{"compound": "Ta5W2", "space_group": "I4/mmm", "method": "r2SCAN", "crystal density [g/cm3]": 17.34, "⟨dNN⟩ [Å]": 2.813, "length of lattice vector a [Å]": 3.242, "lattice constant c [Å]": 23.19, "average Ta-site bond length (first coordination sphere) [Å]": 2.940}
{"compound": "Pb₃Hg₂SSe₄", "space_group": "R3m, #160", "method": "r2SCAN", "crystal density [g/cm3]": 8.587, "⟨dNN⟩ [Å]": 2.929, "length of lattice vector a [Å]": 4.239, "lattice constant c [Å]": 51.09, "⟨dNN⟩ (Hg site, 6-fold coordination) [Å]": 2.895}
{"compound": "Ca₃Ga₄Sn₂", "space_group": "C2/m, #12", "method": "PBEsol", "crystal density [g/cm3]": 4.893, "⟨dNN⟩ [Å]": 2.740, "length of lattice vector a [Å]": 11.64, "lattice parameter b [Å]": 4.416, "lattice constant c [Å]": 8.640, "lattice parameter β (conventional cell) [degrees]": 103.4}
{"compound": "In4GaPAs4", "space_group": "Imm2", "method": "r2SCAN", "crystal density [g/cm3]": 5.340, "⟨dNN⟩ [Å]": 2.547, "length of lattice vector a [Å]": 4.220, "lattice parameter b [Å]": 21.21, "lattice constant c [Å]": 5.973, "⟨dNN⟩ (Ga site, 4-fold coordination) [Å]": 2.464}
{"compound": "In₄BN₄As", "space_group": "R3m, #160", "method": "r2SCAN+rVV10", "crystal density [g/cm3]": 6.292, "⟨dNN⟩ [Å]": 2.068, "length of lattice vector a [Å]": 3.268, "lattice constant c [Å]": 51.43, "average In-site bond length (first coordination sphere) [Å]": 2.109}
{"compound": "Ca₂AgAuAs₂", "space_group": "Pmmn, #59", "method": "r2SCAN", "crystal density [g/cm3]": 6.600, "⟨dNN⟩ [Å]": 2.769}
{"compound": "BaSiH₆", "space_group": "Fm3̄m, #225", "method": "HSE06", "crystal density [g/cm3]": 2.064, "⟨dNN⟩ [Å]": 1.703, "length of lattice vector a [Å]": 8.201, "average H-site bond length (first coordination sphere) [Å]": 1.587}
{"compound": "CdMg7S5Se3", "space_group": "P3m1", "method": "r2SCAN", "crystal density [g/cm3]": 2.909, "⟨dNN⟩ [Å]": 2.478, "length of lattice vector a [Å]": 4.095, "lattice constant c [Å]": 26.72, "⟨dNN⟩ (Mg site, 4-fold coordination) [Å]": 2.504}
{"compound": "PbTa₂O₆", "space_group": "P4/mmm, #123", "method": "HSE06", "crystal density [g/cm3]": 8.897, "⟨dNN⟩ [Å]": 2.051, "length of lattice vector a [Å]": 3.940, "lattice constant c [Å]": 7.995, "⟨dNN⟩ (Pb site, 12-fold coordination) [Å]": 2.758}
{"compound": "YCoSi₂", "space_group": "Cmcm, #63", "method": "r2SCAN", "crystal density [g/cm3]": 5.262, "⟨dNN⟩ [Å]": 2.426, "length of lattice vector a [Å]": 4.025, "lattice parameter b [Å]": 16.18, "lattice constant c [Å]": 3.953, "⟨dNN⟩ (Y site, 15-fold coordination) [Å]": 3.078}
{"compound": "Bi₂SiN₂O₂", "space_group": "P3̄m1, #164", "method": "r2SCAN", "crystal density [g/cm3]": 7.069, "⟨dNN⟩ [Å]": 2.004, "length of lattice vector a [Å]": 3.896, "lattice constant c [Å]": 9.045, "⟨dNN⟩ (Si site, 2-fold coordination) [Å]": 1.599}
{"compound": "MoPt₅Cu₄", "space_group": "P4/mmm, #123", "method": "r2SCAN", "crystal density [g/cm3]": 15.95, "⟨dNN⟩ [Å]": 2.648, "length of lattice vector a [Å]": 2.762, "lattice constant c [Å]": 18.08, "⟨dNN⟩ (Mo site, 12-fold coordination) [Å]": 2.745}
{"compound": "Co₂PdFe₄", "space_group": "I4mm, #107", "method": "PBEsol", "crystal density [g/cm3]": 9.155, "⟨dNN⟩ [Å]": 2.431, "length of lattice vector a [Å]": 2.797, "lattice constant c [Å]": 20.76, "⟨dNN⟩ (Fe site, 12-fold coordination) [Å]": 2.561}
{"compound": "ZrTaGaC", "space_group": "P63mc", "method": "r2SCAN", "crystal density [g/cm3]": 9.525, "⟨dNN⟩ [Å]": 2.376}
{"compound": "Rh5InAl4", "space_group": "P4/mmm", "method": "r2SCAN", "crystal density [g/cm3]": 8.824, "⟨dNN⟩ [Å]": 2.583, "length of lattice vector a [Å]": 2.971, "lattice constant c [Å]": 15.71, "average Rh-site bond length (first coordination sphere) [Å]": 2.696}
{"compound": "Pb₂SnCdTe₄", "space_group": "C2/m, #12", "method": "PBEsol", "crystal density [g/cm3]": 7.698, "⟨dNN⟩ [Å]": 3.090, "length of lattice vector a [Å]": 14.80, "lattice parameter b [Å]": 4.460, "lattice constant c [Å]": 7.655, "lattice parameter β (conventional cell) [degrees]": 99.29}